Simulation summary

nickel at the coincidence-lattice interface of iridium (111) with the aluminum-terminated (0001) face of α-phase Al2O3, 1 solute per 0.77 nm², 3:1 surface unit cell match, twist angle 30°, Al2O3 strain -1.1% and -1.1%
functional: RPBE
remark: not checked against measurements; an idealized interface, with no sites tried inside the Al2O3; the cell's two interfaces act on each other across the thin layer
segregation energy at the most stable site, relative to a substitutional site in bulk Ir (negative = favorable segregation): -0.26 eV

ALD surface step H2O* + Cl* → HCl* + OH* on Rh(211) with 5.6 nm⁻² of preadsorbed Cl, 1.07 nm² of surface per periodic cell
functional: harmonic transition-state theory on rev-vdW-DF2
remark: this method missed its lab check on clean surfaces' barriers
log10 of the forward reaction rate per site in s⁻¹ at unit coverages and 200 °C: -2.3
log10 of the forward reaction rate per site in s⁻¹ at unit coverages and 300 °C: 0.3
log10 of the forward reaction rate per site in s⁻¹ at unit coverages and 400 °C: 2.1
log10(k_rev/s⁻¹) at 300 °C, per site at unit coverages: 8.3

interstitial H in a non-crystalline In-Si-Zn mixed oxide (In:Si:Zn = 3:1:2 by moles of metal), model 3 (145 atoms/cell)
functional: r2SCAN + transition-state theory
remark: a learned potential made the glass; the activation energy is too high, to judge by measurements on In-Ga-Zn oxides
common logarithm of the defect's effective diffusion coefficient in cm² s⁻¹, 100 °C, EF = EC, trapping at charge -1 included: -17.7
common logarithm of the defect's effective diffusion coefficient in cm² s⁻¹, 200 °C, EF = EC, trapping at charge -1 included: -14.3
common logarithm of the defect's effective diffusion coefficient in cm² s⁻¹, 300 °C, EF = EC, trapping at charge -1 included: -12.1
common logarithm of the defect's effective diffusion coefficient in cm² s⁻¹, 400 °C, EF = EC, trapping at charge -1 included: -10.5

etch reaction of Ge(GeH3)2(OH)-GeH3 with NH4⁺/HF2⁻ (germanium cluster model, Ge-Ge bond breaking, aqueous), 3 more waters included explicitly, 1 mol dm⁻³ etchant with its components already associated, proceeds directly with no adduct
functional: B3LYP-D4/C-PCM
remark: this method missed its lab check; ωB97M-V's barriers for Ge and SiGe are far above those from measured etch rates
Gibbs free energy increase at 25 °C between the two points that define the ωB97M-V barrier: 139.7 kJ/mol

amorphous In-Ga-Zn oxide (In:Ga:Zn = 4:1:1), O atom (bonded to 3 In; to 3 In and 1 Ga without the defect; 2.73 Å from the defect) at an O vacancy holding one H (charge -1; as H on metal; the missing O was bonded to 1 In and 2 Ga; nearest metals Ga at 1.6 Å, In at 1.7 Å, Ga at 2.1 Å, In at 3.5 Å and In at 3.6 Å)
functional: HSE06 on r2SCAN geometries
remark: such values missed their lab check; a learned potential made the glass; it may ionize in a larger cell; metals trap two of the electrons, and in HSE06 such forms are almost never as stable as charge +1
¹⁷O quadrupole coupling C_Q (eQV_zz/h): 3.03 MHz

α-alumina, palladium replacing aluminum, charge -2, spin 1/2, about C1 symmetry, nucleus: O with 3 Al at 1.77 to 1.86 Å and 1 Pd at 2.10 Å, 2.1 Å from the atom with the most spin
functional: DD-PBE0 on HSE06 geometries
remark: the sign means little, as η is near 1
¹⁷O NQCC: 1.96 MHz

0.25 ML O(hcp)/Ru(0001)-(2×2), O atom (in a molecule with no bond to the surface; bonded to C and Si) of intact adsorbed SiMe3(OMe), θ = 0.99 nm⁻²
functional: r2SCAN on r2SCAN+rVV10 geometries
ground-state partial charge on O from Bader analysis: -1.36 e
Bader charge on core-ionised O, counting the hole's positive charge: -0.81 e
number of electrons gained by the adsorbate on core-hole formation from Bader analysis, which overestimates the charge transfer: 0.28

Ga vacancy near the interface between Al2O3 and As-terminated In0.5Ga0.5As(001), site 5.4 Å inside In0.5Ga0.5As from interface 1, where the upper (001) face of In0.5Ga0.5As, terminated by As, meets Al2O3, with 4 As nearest neighbours
functional: DFT-r2SCAN
remark: one site in one model; a metastable level in HSE06; the defect moves or rebonds away from this site; not converged with the cell's size; the same calculation in HSE06 missed its lab check
(0/-1) charge transition level above the VBM of In0.5Ga0.5As: 0.19 eV

zinc-blende indium phosphide, silicon–oxygen defect pair (Si_In–O_P), charge +2, atom: Si with 1 O at 1.63 Å and 3 P at 2.30 to 2.35 Å, part of the defect
functional: r2SCAN ΔSCF
remark: such values missed their lab check; one k-point can split like atoms by about 0.3 eV; the frozen core may make Si's shifts 10 to 20% too large
Si 2p BE shift referenced to the silicon-on-indium defect with charge +1: 0.31 eV
initial-state Si 2p binding-energy shift with respect to the Si_In defect with charge +1: 0.02 eV
final-state relaxation contribution to the Si 2p BE shift (reference: Si on the In sublattice at charge +1): 0.29 eV

BaTiO3 in the perovskite structure with 2 Ca and 2 Zr substituting for Ba and Ti, respectively, per 8 f.u., one fully relaxed SQS supercell, Cm symmetry, apc ≤ bpc ≤ cpc
functional: PBEsol on r2SCAN+rVV10 geometries
remark: not checked against measurements; its symmetry isn't settled
avg. O Born effective charge (BEC, aa component): -2.98 e
average Born effective charge of O along the b axis: -2.98 e
site-averaged BEC of O along c: -2.71 e

O_i near the a-Al2O3/a-InGa3Zn2O8 interface, a-InGa3Zn2O8 at 5.8 Å from interface 1, charge state +2: 1 O, charge state -2: 1 Ga + 2 In + 1 Zn
functional: DFT-HSE06
remark: one site in one model; the glass itself may hold the carrier; this method missed its lab check
(+2/+1) charge transition level above the a-InGa3Zn2O8 VBM: 0.94 eV
Ec − E(+2/+1), amorphous InGa3Zn2O8: 1.92 eV
(+2/+1) charge transition level above the a-Al2O3 VBM: 0.53 eV
Ec − E(+2/+1), amorphous Al2O3: 4.91 eV

NiF2 bulk phase in P42/mnm, etch reaction NiF2(s) + 2 Hhfac(g) → Ni(hfac)2(g) + 2 HF(g)
functional: r2SCAN+rVV10
remark: a structure isn't fully relaxed; another spin state is close in energy
overall reaction energy per removed atom: 1.47 eV

a-InGaZnO (In:Ga:Zn = 2:3:1), O atom (neighbours Ga at 1.83 Å (which has 4 O), In at 2.11 Å (6 O), In at 2.19 Å (6 O)), quenched sample no. 3, free of defects, convolved with a 1 eV broadening function, energies calibrated on the observed peak of ZnO
functional: r2SCAN with half a core hole
remark: not checked against measurements; a learned potential made the glass
O K-edge absorption intensity at the top of peak 1 of 3 (as a cross section): 1.20 Mb
O K-edge absorption cross section at the 2nd of 3 peaks: 0.95 Mb
oxygen K-edge X-ray absorption cross section at peak 3 of 3: 0.56 Mb

the product complex of the gas-phase abstraction Cu(iPr-amd) + O → Cu(CH3CH(CH3)NC(CH3)NC(CH3)CH3) + OH, triplet; iPr-amd: N,N'-diisopropylacetamidinate
functional: r2SCAN-D4//ωB97X-D3(BJ)
remark: not checked against measurements
relative enthalpy ΔH at 298 K (isolated reactants taken as zero): -417.4 kJ/mol

amorphous SiO2 surface with OSiMe3 and OH densities of 2.1 and 2.1 nm⁻², respectively, surface C atom (bonded to 3 H, and to C of the adsorbate; 1.0 Å below the adsorbate-free surface's top heavy atom) beside reacted tBuCOOH (turned into C6H13O2 (with CH3 from the slab, on Si)), θ = 0.69 nm⁻²
functional: PBEsol ΔSCF on r2SCAN+rVV10 geometries
remark: its lab check passed, but had no case like this; one small patch, and a learned potential made the glass; the surface is metastable, as it has a lower form; other products may be lower
C 1s binding energy (referenced to the vacuum level of the adsorbate-free surface, calibrated to one measured line): 289.23 eV

HZO (HfZrO4) in Pc, yttrium–tantalum defect pair (Y_Zr–Ta_Hf), polar orthorhombic phase, Hf and Zr in alternate (001) planes, charge -1, spin 1/2, about C1 symmetry, nucleus: Zr with 7 O at 2.05 to 2.25 Å, 3.46 Å from the atom with the most spin
functional: r2SCAN on HSE06 geometries
site spin magnetisation (Voronoi-cell integration): 0.014 electrons

amorphous In-Ga oxide (In:Ga = 1:1), Ga atom (bonded to 4 O; 3.99 Å from the defect) at an O vacancy holding one H (charge +1; as H on metal; the missing O was bonded to 3 In and 1 Ga; nearest metals Ga at 1.9 Å, In at 2.3 Å, In at 2.6 Å, In at 2.7 Å and Ga at 3.6 Å)
functional: DFT-r2SCAN
remark: such values missed their lab check; a learned potential made the glass; the sign means little, as η is near 1
nuclear quadrupole coupling constant C_Q of ⁷¹Ga: -15.0 MHz
quadrupolar asymmetry parameter ηQ: 1

hydroxylated monoclinic HfO2(001), with 7.6 bridging OH per nm², band of the bend of OH bonded to two Hf (the highest in wavenumber of 4 such; 3 modes per cell) at the reacting site before the step O-H* + (O)2HfCl2* → (O)3HfCl* + HCl (earlier: HfCl4 binds at O-H and loses Cl as HCl, then the grafted group loses Cl as HCl to another O-H; one surface proton had also moved), 1.1 nm² cell
functional: r2SCAN+rVV10
remark: such values missed their lab check in r2SCAN+rVV10
intensity-weighted average harmonic wavenumber: 1144 cm-1
harmonic frequency with H replaced by D: 828 cm-1

disilicon dinitride oxide (Si2N2O), knocked-on oxygen atom, Si2N2O-type structure (a > b > c), 2 Si neighbours, 200 atoms, 0 K, knock-on launched ≈3° from [001], 79° off the nearest bonded-neighbour direction, 0.2 Å impact parameter with the O atom 4.8 Å ahead, single 17.2 eV recoil
functional: r2SCAN molecular dynamics
remark: may be off, as a trajectory didn't conserve energy well
potential energy relative to the perfect crystal at 3.12 fs: 0.57 eV
potential energy relative to the perfect crystal at 3.91 fs: 0.88 eV
potential energy relative to the perfect crystal at 5.48 fs: 1.74 eV
potential energy relative to the perfect crystal at 8.71 fs: 4.51 eV
potential energy relative to the perfect crystal at 12.22 fs: 7.89 eV
potential energy relative to the perfect crystal at 18.81 fs: 10.84 eV

hydroxylated rutile SnO2(110), with 4.7 terminal OH and 4.7 bridging OH per nm², O atom (in C2H3O2; bonded to C, and to Sn of the surface) of the adsorbed product of the step OH* + AcOH → OAc* + H2O, coverage 0.78 per nm²
functional: r2SCAN on r2SCAN+rVV10 geometries
remark: the product may have lower forms
ground-state partial charge on O from Bader analysis: -1.27 e
Bader charge on core-ionised O, counting the hole's positive charge: -0.74 e
number of electrons gained by the adsorbate on core-hole formation from Bader analysis, which overestimates the charge transfer: 0.22

V_O + S near the interface of a-HfO2 on a-InGaZnO4, z = 5.7 Å into amorphous HfO2, with z = 0 at interface 1
functional: HISS
remark: one site in one model; a metastable level in HSE06; the passivant doesn't stay bonded at the defect; the defect moves or rebonds away from this site; includes a wider rearrangement of the stack; its depth differs with its charge; the same calculation in HSE06 missed its lab check
(+3/+2) charge transition level above the a-InGaZnO4 VBM: 2.09 eV

amorphous In-Zn oxide (In:Zn = 1:2), In atom (bonded to 6 O at 2.16 to 2.27 Å), defect-free, quenched sample 3
functional: LAK on r2SCAN geometries
remark: such values missed their lab check, which had only other elements; a learned potential made the glass
indium-115 quadrupolar coupling C_Q: 100 MHz

zinc-blende SiGe, vacancy–phosphorus defect pair (V_Ge–P_Ge), chemically ordered alloy, total spin moment of 1 μ_B in the 0 charge state and 0 μ_B in the -1 charge state
functional: DD-r2SCAN
remark: the same atoms are lower as another defect; it has rearranged away from the named sites; a lower electronic state was found; from an extrapolated curve; such values missed their lab check
lattice relaxation energy in charge state 0, starting from the relaxed structure of charge state -1: 0.28 eV

one Hf atom on free-standing monolayer 1T-HfS2 with two S vacancies, one in each face and as close as they can be, at its deepest site
functional: r2SCAN+rVV10
remark: a site away from the opening is lower
distance of the atom from the monolayer mid-plane: 0.00 angstrom
q_Bader(Hf): 1.53 e
Hirshfeld magnetic moment of Hf: 0.02 Bohr magnetons
M_tot: 0.0 Bohr magnetons
shortest Hf-S distance: 2.43 angstrom
minimum Hf-Hf distance: 3.06 angstrom

Ho-doped tetragonal (P42/nmc) HfO2 with Ho on 12.5% of cation sites and compensating vacancies on 3.12% of O sites, fully relaxed, single Hf28Ho4O62 SQS
functional: DFT-r2SCAN
remark: not checked against measurements; the tetragonal cell is distorted, and is tetragonal only on average
pseudocubic short-axis length: 5.116 angstrom
intermediate pseudo-cubic cell parameter: 5.119 angstrom
pseudocubic long-axis length: 5.142 angstrom

layered hexagonal (held flat) GaN with Be on 16.7% of the cation sites and Ti on 16.7% of the cation sites, stress-free, one quasi-random Ga32Be8Ti8N48 cell
functional: HSE06 on r2SCAN+rVV10 geometries
remark: not checked against measurements
relative energy with respect to the wurtzite phase: 312.7 meV per formula unit

a-InGaZnO (In:Ga:Zn = 5:1:3), O atom (of a hydroxyl; neighbours Zn at 2.02 Å (which has 4 O), Zn at 2.03 Å (4 O), Zn at 2.08 Å (4 O); H at 0.997 Å; 1.0 Å from the defect) at interstitial H (charge +1; as a hydroxyl; nearest metals Zn at 2.3 Å, Zn at 2.4 Å, Zn at 2.6 Å, In at 2.8 Å and Zn at 3.0 Å), convolved with a 1 eV broadening function, energies calibrated on the observed peak of ZnO
functional: r2SCAN with half a core hole
remark: not checked against measurements; a learned potential made the glass
O K-edge absorption intensity at the top of peak 1 of 3 (as a cross section): 0.86 Mb
O K-edge absorption cross section at the 2nd of 3 peaks: 1.45 Mb
oxygen K-edge X-ray absorption cross section at peak 3 of 3: 1.24 Mb

gaseous WHCp2(SH)
functional: ωB97X-D3(BJ)
dipole moment: 4.16 D

a-InGaZnO (In:Ga:Zn = 2:1:1), O atom (bonded to 3 In and 1 Zn; 3.41 Å from the defect) at an O vacancy (charge 0; the missing O was bonded to 2 In, 1 Ga and 1 Zn; nearest metals Ga at 2.2 Å, Zn at 2.2 Å, In at 2.3 Å, In at 2.6 Å and In at 3.0 Å)
functional: DFT-r2SCAN
remark: not checked against measurements; a learned potential made the glass; includes a lasting rearrangement of the glass; with the core hole its sign may differ
initial-state contribution to the O 1s binding energy shift from the average over O atoms in the defect-free film: 0.23 eV
initial-state contribution to the O 1s binding energy shift, referenced to the same atom with no defect present: 0.31 eV

an O vacancy with 2 N in place of 2 O beside it near the interface of amorphous SiO2 on amorphous InGaZnO4, 1.6 Å into the amorphous SiO2 from interface 1
functional: TASK
remark: one site in one model; includes a wider rearrangement of the stack; an unsure charge correction; the same calculation in HSE06 missed its lab check
(+4/+3) charge transition level above the a-InGaZnO4 VBM: 0.64 eV

gallium antimonide (GaSb) in F-43m, Fe_Ga substitutional defect at a 30° Shockley partial with Sb core, Burgers vector 1/6⟨112⟩, line along ⟨110⟩, glide plane (111), core structure: glide set, with its core atoms paired along the line, one defect per 17.3 Å of line
functional: DFT-r2SCAN
remark: this method missed its lab check in Si; includes the potential of a charged line, which depends on the cell
dislocation binding energy for a Fermi level 0.09 eV above the valence band maximum, positive if attractive: 0.40 eV
dislocation binding energy for a Fermi level 0.36 eV above the valence band maximum, positive if attractive: 0.44 eV

short-circuited RuO2(100)/Pca2_1-Hf0.5Zr0.5O2(001)/RuO2(100) heterostructure with each electrode terminated by its O plane, 8 cation planes thick, ordered alloy, rutile RuO2 strained to fit the film, abrupt single-domain model, polarization counted from cubic fluorite, with 1 O added for each outermost cation at its top interface, polarized away from the top interface
functional: TASK on r2SCAN+rVV10 geometries
remark: not checked against measurements; sensitive to spin; sensitive to spin in the reference capacitor; the reference film became distorted at an interface
top-contact Schottky barrier for electrons minus that of the stoichiometric contact: 0.22 eV